## 3C-SiC (F-43m), H_i center, 3C polytype, charge 0, spin 1/2, about Cs symmetry, nucleus: Si with 1 H at 1.66 Å and 3 C at 1.82 Å, with the most spin
PBEsol on HSE06 geometries results
remark: this charge is never the stable one; the cell is far too small for this state; the isotropic part lacks core polarization
isotropic ²⁹Si hyperfine parameter A_iso: -30.3 MHz
anisotropic HF interaction constant b for ²⁹Si (defined by A∥ = a + 2b): -14.3 MHz